Relaxed structures from a DFT study of the etch step (*Ge)2(*GeH)Ge(OH) + HCl(g) → (*Ge)2GeCl(OH) + *GeH2 (HCl breaking the Ge-Ge dimer bond) on Ge(100)-(2×1), with one OH and one H on each dimer, and every OH on the same side of the row

They can include metastable forms, forms that only their symmetry keeps from distorting, and reference structures, such as a clean host or a free molecule. Many lattices were held, and may come from another functional. Learned potentials proposed many of the starting structures, and made any amorphous part.

A slab (1 Cl, 56 Ge, 25 H and 4 O atoms), relaxed in r2SCAN+rVV10 with the first 32 atoms held:
86
Lattice="11.3135 0 0 0 11.3135 0 0 0 27.5" pbc="T T F"
H 3.679 0.85 6.012
H 9.329 0.845 6
H 4.81 1.982 6.005
H 10.466 1.981 6.005
H 0.845 3.673 6
H 6.507 3.678 6.012
H 1.98 4.81 6.005
H 7.639 4.811 6.005
H 3.673 6.502 6
H 9.335 6.507 6.012
H 4.809 7.637 6.005
H 10.467 7.639 6.005
H 0.85 9.335 6.012
H 6.502 9.33 6
H 1.982 10.467 6.005
H 7.637 10.466 6.005
Ge 2.828 0 6.94
Ge 8.485 0 6.94
Ge 0 2.828 6.94
Ge 5.657 2.828 6.94
Ge 2.828 5.657 6.94
Ge 8.485 5.657 6.94
Ge 0 8.485 6.94
Ge 5.657 8.485 6.94
Ge 1.414 1.414 8.354
Ge 7.071 1.414 8.354
Ge 4.243 4.243 8.354
Ge 9.899 4.243 8.354
Ge 1.414 7.071 8.354
Ge 7.071 7.071 8.354
Ge 4.243 9.899 8.354
Ge 9.899 9.899 8.354
Ge 11.288 0.019 9.768
Ge 2.812 2.849 9.767
Ge 8.5 2.796 9.766
Ge 0.032 5.643 9.761
Ge 5.632 5.677 9.763
Ge 2.833 8.464 9.769
Ge 8.464 8.512 9.765
Ge 5.682 11.305 9.764
Ge 4.249 1.422 11.11
Ge 7.05 4.22 11.094
Ge 9.92 7.09 11.091
Ge 1.395 9.893 11.117
Ge 9.895 1.406 11.266
Ge 1.425 4.249 11.256
Ge 4.235 7.069 11.253
Ge 7.08 9.92 11.258
Ge 8.531 5.613 12.399
Ge 5.632 2.846 12.526
Ge 11.281 8.505 12.531
Ge 2.854 11.286 12.453
Ge 0.016 2.821 12.692
Ge 2.828 5.666 12.738
Ge 5.642 8.51 12.679
Ge 8.479 0.009 12.763
Ge 7.173 7.001 13.863
Ge 1.511 1.334 13.96
Ge 9.846 4.296 13.999
Ge 1.348 7.161 14.045
Ge 4.189 9.977 14.039
Ge 6.984 1.499 14.07
Ge 4.261 4.175 14.119
Ge 9.951 9.854 14.147
Ge 6.279 5.13 15.131
Ge 8.989 7.844 15.24
Ge 5.146 0.508 15.341
Ge 3.327 2.23 15.325
Ge 8.016 3.343 15.307
Ge 10.823 6.133 15.285
Ge 2.331 9.012 15.307
Ge 0.584 10.824 15.303
H 11.143 5.761 16.75
H 5.507 0.093 16.779
H 8.389 3.071 16.766
H 2.711 8.634 16.755
O 2.531 2.429 16.917
O 6.028 5.989 16.862
O 8.122 7.858 16.867
O 0.197 0.065 16.964
H 6.794 6.571 17.1
H 0.81 0.775 17.217
H 3.21 2.767 17.534
H 5.858 5.168 17.482
H 8.66 8.199 17.592
Cl 5.393 3.407 17.744

A slab (1 Cl, 56 Ge, 25 H and 4 O atoms), relaxed in r2SCAN+rVV10 with the first 32 atoms held:
86
Lattice="11.3135 0 0 0 11.3135 0 0 0 27.5" pbc="T T F"
H 3.679 0.85 6.012
H 9.329 0.845 6
H 4.81 1.982 6.005
H 10.466 1.981 6.005
H 0.845 3.673 6
H 6.507 3.678 6.012
H 1.98 4.81 6.005
H 7.639 4.811 6.005
H 3.673 6.502 6
H 9.335 6.507 6.012
H 4.809 7.637 6.005
H 10.467 7.639 6.005
H 0.85 9.335 6.012
H 6.502 9.33 6
H 1.982 10.467 6.005
H 7.637 10.466 6.005
Ge 2.828 0 6.94
Ge 8.485 0 6.94
Ge 0 2.828 6.94
Ge 5.657 2.828 6.94
Ge 2.828 5.657 6.94
Ge 8.485 5.657 6.94
Ge 0 8.485 6.94
Ge 5.657 8.485 6.94
Ge 1.414 1.414 8.354
Ge 7.071 1.414 8.354
Ge 4.243 4.243 8.354
Ge 9.899 4.243 8.354
Ge 1.414 7.071 8.354
Ge 7.071 7.071 8.354
Ge 4.243 9.899 8.354
Ge 9.899 9.899 8.354
Ge 11.291 0.022 9.763
Ge 2.809 2.848 9.768
Ge 8.504 2.813 9.769
Ge 0.023 5.629 9.762
Ge 5.635 5.678 9.766
Ge 2.855 8.464 9.762
Ge 8.46 8.51 9.764
Ge 5.669 11.297 9.767
Ge 4.234 1.413 11.117
Ge 7.067 4.246 11.11
Ge 9.899 7.067 11.084
Ge 1.425 9.905 11.088
Ge 9.9 1.418 11.259
Ge 1.416 4.238 11.263
Ge 4.248 7.072 11.261
Ge 7.063 9.903 11.256
Ge 0.027 8.464 12.433
Ge 2.811 0.002 12.494
Ge 5.664 2.819 12.488
Ge 8.487 5.67 12.476
Ge 8.474 0.008 12.707
Ge 0.003 2.824 12.728
Ge 2.835 5.655 12.717
Ge 5.646 8.498 12.726
Ge 9.99 9.821 13.94
Ge 4.298 4.152 14.036
Ge 9.829 4.319 14.018
Ge 7.152 7.034 14.042
Ge 1.351 7.141 14.017
Ge 4.161 9.98 14.041
Ge 1.468 1.338 14.067
Ge 6.995 1.475 14.054
Ge 6.24 5.087 15.211
Ge 9.083 7.977 15.242
Ge 5.139 0.508 15.329
Ge 3.348 2.277 15.317
Ge 8.008 3.32 15.303
Ge 10.816 6.161 15.286
Ge 2.303 8.997 15.297
Ge 0.494 10.752 15.285
H 11.178 5.808 16.745
H 2.677 8.601 16.745
H 5.519 0.1 16.766
H 8.372 3.008 16.759
O 2.747 2.73 16.932
O 8.824 8.707 16.879
O 11.228 11.14 16.934
O 5.894 5.507 16.998
H 5.098 6.047 17.095
H 10.516 10.53 17.178
H 8.517 8.063 17.529
H 3.492 2.816 17.553
H 5.726 4.269 17.772
Cl 5.592 3.037 18.386

A slab (1 Cl, 56 Ge, 25 H and 4 O atoms), relaxed in r2SCAN+rVV10 with the first 32 atoms held:
86
Lattice="11.3135 0 0 0 11.3135 0 0 0 27.5" pbc="T T F"
H 3.679 0.85 6.012
H 9.329 0.845 6
H 4.81 1.982 6.005
H 10.466 1.981 6.005
H 0.845 3.673 6
H 6.507 3.678 6.012
H 1.98 4.81 6.005
H 7.639 4.811 6.005
H 3.673 6.502 6
H 9.335 6.507 6.012
H 4.809 7.637 6.005
H 10.467 7.639 6.005
H 0.85 9.335 6.012
H 6.502 9.33 6
H 1.982 10.467 6.005
H 7.637 10.466 6.005
Ge 2.828 0 6.94
Ge 8.485 0 6.94
Ge 0 2.828 6.94
Ge 5.657 2.828 6.94
Ge 2.828 5.657 6.94
Ge 8.485 5.657 6.94
Ge 0 8.485 6.94
Ge 5.657 8.485 6.94
Ge 1.414 1.414 8.354
Ge 7.071 1.414 8.354
Ge 4.243 4.243 8.354
Ge 9.899 4.243 8.354
Ge 1.414 7.071 8.354
Ge 7.071 7.071 8.354
Ge 4.243 9.899 8.354
Ge 9.899 9.899 8.354
Ge 11.288 0.022 9.764
Ge 8.495 2.805 9.767
Ge 2.81 2.851 9.766
Ge 0.029 5.641 9.762
Ge 5.633 5.677 9.766
Ge 2.843 8.458 9.766
Ge 8.465 8.508 9.765
Ge 5.682 11.301 9.763
Ge 4.258 1.431 11.103
Ge 7.058 4.235 11.108
Ge 9.912 7.081 11.095
Ge 1.406 9.894 11.097
Ge 9.887 1.408 11.258
Ge 1.42 4.247 11.259
Ge 4.235 7.061 11.262
Ge 7.072 9.907 11.257
Ge 8.516 5.635 12.438
Ge 2.86 11.291 12.434
Ge 5.639 2.849 12.523
Ge 11.301 8.499 12.497
Ge 8.474 0.004 12.739
Ge 11.307 2.83 12.692
Ge 2.827 5.65 12.746
Ge 5.652 8.488 12.695
Ge 1.501 1.334 13.933
Ge 7.162 6.995 13.939
Ge 9.84 4.309 14.02
Ge 1.33 7.142 14.032
Ge 4.18 9.967 14.018
Ge 6.984 1.488 14.055
Ge 4.294 4.183 14.12
Ge 9.951 9.837 14.079
Ge 0.585 10.807 15.233
Ge 5.129 0.499 15.312
Ge 3.317 2.251 15.289
Ge 7.984 3.347 15.29
Ge 6.249 5.17 15.264
Ge 10.794 6.164 15.299
Ge 8.99 7.921 15.274
Ge 2.324 8.994 15.279
H 8.391 2.999 16.738
H 11.17 5.778 16.747
H 2.688 8.65 16.741
H 5.493 0.081 16.752
O 0.352 0.235 16.874
O 2.714 2.64 16.942
O 6.044 5.941 16.887
O 8.452 8.358 16.934
H 2.004 2.022 17.173
H 7.739 7.76 17.204
H 5.658 5.317 17.519
H 11.259 10.936 17.498
Cl 5.422 2.977 18.291
H 6.689 3.002 18.491

A slab (1 Cl, 56 Ge, 25 H and 4 O atoms), relaxed in r2SCAN+rVV10 with the first 32 atoms held:
86
Lattice="11.3135 0 0 0 11.3135 0 0 0 27.5" pbc="T T F"
H 3.679 0.85 6.012
H 9.329 0.845 6
H 4.81 1.982 6.005
H 10.466 1.981 6.005
H 0.845 3.673 6
H 6.507 3.678 6.012
H 1.98 4.81 6.005
H 7.639 4.811 6.005
H 3.673 6.502 6
H 9.335 6.507 6.012
H 4.809 7.637 6.005
H 10.467 7.639 6.005
H 0.85 9.335 6.012
H 6.502 9.33 6
H 1.982 10.467 6.005
H 7.637 10.466 6.005
Ge 2.828 0 6.94
Ge 8.485 0 6.94
Ge 0 2.828 6.94
Ge 5.657 2.828 6.94
Ge 2.828 5.657 6.94
Ge 8.485 5.657 6.94
Ge 0 8.485 6.94
Ge 5.657 8.485 6.94
Ge 1.414 1.414 8.354
Ge 7.071 1.414 8.354
Ge 4.243 4.243 8.354
Ge 9.899 4.243 8.354
Ge 1.414 7.071 8.354
Ge 7.071 7.071 8.354
Ge 4.243 9.899 8.354
Ge 9.899 9.899 8.354
Ge 11.29 0.021 9.765
Ge 2.829 2.845 9.766
Ge 8.504 2.804 9.769
Ge 0.009 5.648 9.765
Ge 5.629 5.683 9.766
Ge 2.845 8.46 9.766
Ge 8.471 8.484 9.768
Ge 5.674 11.312 9.758
Ge 4.279 1.441 11.136
Ge 7.06 4.243 11.1
Ge 9.885 7.051 11.149
Ge 1.41 9.894 11.098
Ge 1.429 4.255 11.217
Ge 7.069 9.9 11.206
Ge 9.898 1.411 11.264
Ge 4.238 7.069 11.268
Ge 2.855 11.3 12.445
Ge 8.46 5.599 12.525
Ge 11.308 8.491 12.495
Ge 5.698 2.864 12.553
Ge 0.027 2.86 12.666
Ge 2.804 5.653 12.721
Ge 5.653 8.529 12.678
Ge 8.456 11.284 12.687
Ge 1.495 1.348 13.939
Ge 7.022 1.442 14.044
Ge 9.863 4.275 14.041
Ge 1.334 7.148 14.043
Ge 7.159 7.076 13.976
Ge 9.956 9.853 14.042
Ge 4.17 9.976 14.03
Ge 4.251 4.146 14.072
Ge 0.574 10.811 15.222
Ge 5.147 0.498 15.317
Ge 3.324 2.235 15.304
Ge 5.572 5.804 15.306
Ge 10.799 6.156 15.305
Ge 9.04 7.957 15.288
Ge 2.31 9.01 15.285
Ge 8.675 2.625 15.384
H 9.736 1.566 15.725
O 4.389 7.054 15.846
H 8.124 3.175 16.694
H 4.064 6.843 16.73
H 5.504 0.118 16.769
H 11.154 5.805 16.767
H 2.576 8.76 16.785
O 0.345 0.186 16.884
O 2.762 2.675 16.951
O 8.62 8.499 16.953
H 2.057 2.067 17.22
Cl 6.419 5.214 17.246
H 8.132 7.811 17.425
H 11.149 10.914 17.456

A slab (1 Cl, 56 Ge, 25 H and 4 O atoms), relaxed in r2SCAN+rVV10 with the first 32 atoms held:
86
Lattice="11.3135 0 0 0 11.3135 0 0 0 27.5" pbc="T T F"
H 3.678 0.85 6.012
H 9.329 0.845 6
H 4.81 1.982 6.005
H 10.466 1.981 6.005
H 0.845 3.673 6
H 6.507 3.678 6.011
H 1.98 4.81 6.005
H 7.639 4.81 6.005
H 3.673 6.502 6
H 9.335 6.507 6.012
H 4.809 7.638 6.005
H 10.467 7.639 6.005
H 0.85 9.335 6.012
H 6.502 9.33 6
H 1.982 10.467 6.005
H 7.637 10.466 6.005
Ge 2.828 0 6.94
Ge 8.485 0 6.94
Ge 0 2.828 6.94
Ge 5.657 2.828 6.94
Ge 2.828 5.657 6.94
Ge 8.485 5.657 6.94
Ge 0 8.485 6.94
Ge 5.657 8.485 6.94
Ge 1.414 1.414 8.354
Ge 7.071 1.414 8.354
Ge 4.243 4.243 8.354
Ge 9.899 4.243 8.354
Ge 1.414 7.071 8.354
Ge 7.071 7.071 8.354
Ge 4.243 9.899 8.354
Ge 9.899 9.899 8.354
Ge 11.289 0.023 9.766
Ge 2.828 2.845 9.767
Ge 8.505 2.804 9.77
Ge 0.008 5.647 9.764
Ge 5.629 5.684 9.767
Ge 2.844 8.462 9.767
Ge 8.471 8.484 9.768
Ge 5.672 11.312 9.758
Ge 4.277 1.441 11.137
Ge 7.064 4.245 11.101
Ge 9.883 7.049 11.149
Ge 1.41 9.898 11.101
Ge 1.426 4.254 11.216
Ge 7.068 9.901 11.205
Ge 9.898 1.413 11.266
Ge 4.237 7.071 11.268
Ge 5.701 2.863 12.548
Ge 8.46 5.601 12.531
Ge 11.31 8.488 12.492
Ge 2.851 11.306 12.454
Ge 0.026 2.862 12.671
Ge 2.803 5.652 12.717
Ge 5.652 8.531 12.679
Ge 8.455 11.285 12.685
Ge 1.49 1.35 13.955
Ge 7.021 1.443 14.045
Ge 9.863 4.278 14.046
Ge 1.335 7.146 14.043
Ge 7.154 7.079 13.98
Ge 9.957 9.85 14.032
Ge 4.169 9.977 14.033
Ge 4.253 4.147 14.061
Ge 0.569 10.802 15.225
Ge 5.146 0.501 15.318
Ge 3.328 2.245 15.304
Ge 5.573 5.795 15.305
Ge 10.796 6.16 15.308
Ge 9.037 7.961 15.286
Ge 2.311 9.007 15.288
Ge 8.69 2.608 15.38
H 9.758 1.541 15.669
O 4.396 7.038 15.872
H 8.173 3.121 16.718
H 4.039 6.793 16.735
H 5.511 0.119 16.768
H 11.156 5.808 16.769
H 2.578 8.757 16.788
O 0.316 0.147 16.894
O 2.787 2.72 16.949
O 8.626 8.52 16.948
Cl 6.446 5.172 17.222
H 2.096 2.114 17.252
H 8.15 7.835 17.434
H 11.097 10.869 17.44

A slab (1 Cl, 56 Ge, 25 H and 4 O atoms), relaxed in r2SCAN+rVV10 with the first 32 atoms held:
86
Lattice="11.3135 0 0 0 11.3135 0 0 0 27.5" pbc="T T F"
H 3.679 0.85 6.012
H 9.329 0.845 6
H 4.81 1.982 6.005
H 10.466 1.981 6.005
H 0.845 3.673 6
H 6.507 3.678 6.012
H 1.98 4.81 6.005
H 7.639 4.811 6.005
H 3.673 6.502 6
H 9.335 6.507 6.012
H 4.809 7.637 6.005
H 10.467 7.639 6.005
H 0.85 9.335 6.012
H 6.502 9.33 6
H 1.982 10.467 6.005
H 7.637 10.466 6.005
Ge 2.828 0 6.94
Ge 8.485 0 6.94
Ge 0 2.828 6.94
Ge 5.657 2.828 6.94
Ge 2.828 5.657 6.94
Ge 8.485 5.657 6.94
Ge 0 8.485 6.94
Ge 5.657 8.485 6.94
Ge 1.414 1.414 8.354
Ge 7.071 1.414 8.354
Ge 4.243 4.243 8.354
Ge 9.899 4.243 8.354
Ge 1.414 7.071 8.354
Ge 7.071 7.071 8.354
Ge 4.243 9.899 8.354
Ge 9.899 9.899 8.354
Ge 11.297 0.021 9.769
Ge 2.803 2.85 9.767
Ge 8.521 2.807 9.757
Ge 0.011 5.636 9.761
Ge 5.634 5.683 9.765
Ge 2.846 8.483 9.771
Ge 8.463 8.503 9.769
Ge 5.673 11.28 9.761
Ge 4.223 1.387 11.09
Ge 7.102 4.258 11.079
Ge 9.897 7.069 11.106
Ge 1.424 9.923 11.127
Ge 9.905 1.415 11.263
Ge 1.399 4.243 11.254
Ge 4.247 7.093 11.256
Ge 7.053 9.882 11.264
Ge 5.708 2.781 12.386
Ge 2.829 0.017 12.543
Ge 8.464 5.685 12.5
Ge 0.022 8.468 12.464
Ge 11.312 2.836 12.74
Ge 2.804 5.69 12.683
Ge 8.485 11.294 12.694
Ge 5.632 8.495 12.765
Ge 4.319 4.143 13.841
Ge 6.997 1.452 14.001
Ge 9.825 4.335 14.026
Ge 9.967 9.808 13.978
Ge 1.466 1.376 14.113
Ge 7.125 7.039 14.103
Ge 1.345 7.151 14.057
Ge 4.151 9.965 14.105
Ge 6.205 5.011 15.101
Ge 3.45 2.359 15.233
Ge 5.16 0.515 15.321
Ge 7.995 3.285 15.266
Ge 10.801 6.173 15.319
Ge 9.045 7.968 15.314
Ge 0.483 10.77 15.287
Ge 2.281 9.01 15.354
H 8.273 2.978 16.745
H 5.549 0.225 16.785
O 3.366 3.295 16.815
H 11.175 5.789 16.766
Cl 5.58 8.095 16.819
H 2.588 8.641 16.815
O 5.497 5.272 16.9
O 11.265 11.253 16.937
H 4.659 4.769 17.019
H 5.388 6.317 17.016
O 8.733 8.545 16.976
H 7.773 8.474 17.156
H 10.595 10.638 17.267
H 3.024 2.779 17.555

A slab (56 Ge, 24 H and 4 O atoms), relaxed in r2SCAN+rVV10 with the first 32 atoms held:
84
Lattice="11.3135 0 0 0 11.3135 0 0 0 27.5" pbc="T T F"
H 3.679 0.85 6.012
H 9.329 0.845 6
H 4.81 1.982 6.005
H 10.466 1.981 6.005
H 0.845 3.673 6
H 6.507 3.678 6.012
H 1.98 4.81 6.005
H 7.639 4.811 6.005
H 3.673 6.502 6
H 9.335 6.507 6.012
H 4.809 7.637 6.005
H 10.467 7.639 6.005
H 0.85 9.335 6.012
H 6.502 9.33 6
H 1.982 10.467 6.005
H 7.637 10.466 6.005
Ge 2.828 0 6.94
Ge 8.485 0 6.94
Ge 0 2.828 6.94
Ge 5.657 2.828 6.94
Ge 2.828 5.657 6.94
Ge 8.485 5.657 6.94
Ge 0 8.485 6.94
Ge 5.657 8.485 6.94
Ge 1.414 1.414 8.354
Ge 7.071 1.414 8.354
Ge 4.243 4.243 8.354
Ge 9.899 4.243 8.354
Ge 1.414 7.071 8.354
Ge 7.071 7.071 8.354
Ge 4.243 9.899 8.354
Ge 9.899 9.899 8.354
Ge 11.292 0.023 9.764
Ge 2.807 2.849 9.766
Ge 8.51 2.812 9.764
Ge 0.016 5.633 9.764
Ge 5.636 5.68 9.763
Ge 2.851 8.47 9.767
Ge 8.465 8.505 9.767
Ge 5.674 11.288 9.764
Ge 4.24 1.41 11.1
Ge 7.08 4.252 11.098
Ge 9.896 7.068 11.104
Ge 1.419 9.91 11.103
Ge 9.902 1.416 11.258
Ge 1.407 4.239 11.258
Ge 4.246 7.075 11.257
Ge 7.067 9.895 11.26
Ge 5.682 2.812 12.448
Ge 2.824 0.013 12.494
Ge 8.482 5.663 12.494
Ge 0.018 8.473 12.46
Ge 8.484 0.001 12.707
Ge 11.308 2.827 12.73
Ge 2.822 5.662 12.703
Ge 5.655 8.486 12.73
Ge 7.008 1.484 14.026
Ge 4.327 4.167 13.961
Ge 9.821 4.312 14.038
Ge 1.348 7.14 14.031
Ge 9.982 9.826 13.986
Ge 4.166 9.973 14.033
Ge 1.477 1.355 14.066
Ge 7.133 7.006 14.062
Ge 3.407 2.319 15.248
Ge 5.152 0.511 15.29
Ge 7.967 3.338 15.301
Ge 6.173 5.101 15.267
Ge 10.807 6.164 15.295
Ge 9.052 7.967 15.262
Ge 2.315 8.995 15.302
Ge 0.525 10.768 15.281
H 8.33 2.964 16.747
H 5.514 0.159 16.751
H 11.179 5.807 16.752
H 2.693 8.617 16.751
O 3.143 3.025 16.894
O 5.676 5.582 16.93
O 8.756 8.636 16.915
O 0.06 11.279 16.943
H 4.991 4.978 17.25
H 10.717 10.672 17.31
H 2.687 2.415 17.486
H 8.244 8.027 17.462

A slab (1 Cl, 56 Ge, 25 H and 4 O atoms), relaxed in r2SCAN+rVV10 with the first 32 atoms held:
86
Lattice="11.3135 0 0 0 11.3135 0 0 0 27.5" pbc="T T F"
H 3.679 0.85 6.012
H 9.329 0.845 6
H 4.81 1.982 6.005
H 10.466 1.981 6.005
H 0.845 3.673 6
H 6.507 3.678 6.012
H 1.98 4.81 6.005
H 7.639 4.811 6.005
H 3.673 6.502 6
H 9.335 6.507 6.012
H 4.809 7.637 6.005
H 10.467 7.639 6.005
H 0.85 9.335 6.012
H 6.502 9.33 6
H 1.982 10.467 6.005
H 7.637 10.466 6.005
Ge 2.828 0 6.94
Ge 8.485 0 6.94
Ge 0 2.828 6.94
Ge 5.657 2.828 6.94
Ge 2.828 5.657 6.94
Ge 8.485 5.657 6.94
Ge 0 8.485 6.94
Ge 5.657 8.485 6.94
Ge 1.414 1.414 8.354
Ge 7.071 1.414 8.354
Ge 4.243 4.243 8.354
Ge 9.899 4.243 8.354
Ge 1.414 7.071 8.354
Ge 7.071 7.071 8.354
Ge 4.243 9.899 8.354
Ge 9.899 9.899 8.354
Ge 11.293 0.02 9.764
Ge 2.809 2.849 9.766
Ge 8.501 2.808 9.767
Ge 0.022 5.638 9.761
Ge 5.635 5.678 9.766
Ge 2.847 8.463 9.767
Ge 8.463 8.506 9.767
Ge 5.68 11.293 9.762
Ge 4.243 1.409 11.099
Ge 7.067 4.243 11.107
Ge 9.904 7.073 11.099
Ge 1.413 9.897 11.101
Ge 9.893 1.409 11.256
Ge 1.415 4.246 11.255
Ge 4.25 7.073 11.263
Ge 7.063 9.894 11.261
Ge 5.653 2.821 12.484
Ge 8.489 5.661 12.47
Ge 0.001 8.485 12.48
Ge 2.858 11.28 12.468
Ge 0.002 2.822 12.7
Ge 2.826 5.667 12.718
Ge 5.651 8.489 12.739
Ge 8.482 11.301 12.72
Ge 1.493 1.329 13.97
Ge 6.978 1.453 14.033
Ge 4.266 4.145 14.043
Ge 9.849 4.318 14.009
Ge 7.17 7.036 14.036
Ge 1.351 7.151 14.032
Ge 9.957 9.817 14.039
Ge 4.171 9.954 14.073
Ge 6.253 5.059 15.127
Ge 0.544 10.791 15.24
Ge 5.135 0.499 15.332
Ge 3.336 2.252 15.292
Ge 8.016 3.293 15.266
Ge 10.837 6.145 15.299
Ge 9.074 7.91 15.317
Ge 2.301 9 15.322
H 11.201 5.758 16.747
H 5.516 0.172 16.788
H 8.305 3.027 16.756
Cl 5.649 8.35 16.812
H 2.607 8.643 16.787
O 0.207 0.165 16.879
O 2.825 2.754 16.94
O 5.811 5.573 16.963
H 5.717 6.665 16.985
O 8.752 8.284 17.033
H 7.793 8.462 17.138
H 2.136 2.159 17.266
H 11.043 10.853 17.437
H 6.5 5.332 17.598
